Simulation summary

| Formula | System | Method | Remark | log₁₀ of the uptake-rate ratio of TiSi₂(001) to SiO₂ at 150 °C |
|---|---|---|---|---|
| bare C54-TiSi₂(001) vs. a-SiO₂ (4.1 OH/nm²) | initial uptake of HfCl4 after the inhibitor butylphosphonic acid (100 Pa; a layer with a one-molecule gap in each cell wherever it stays), precursor partial pressure 10 Pa | transition-state theory on rev-vdW-DF2//r2SCAN+rVV10 (no better than guessing on published processes) | this method missed its lab check on sticking probabilities; first steps on ideal surfaces, not a film's selectivity; one patch of a glass that a learned potential made; the slab has a lower form; this approach missed its lab check on selectivity; uptake on SiO2 may be too high; uptake on TiSi2(001) is rough | 0.0 |